Computed values

## Cu5Si2 (P21/m, #11)
r2SCAN results
volume: 11.7 Å³/atom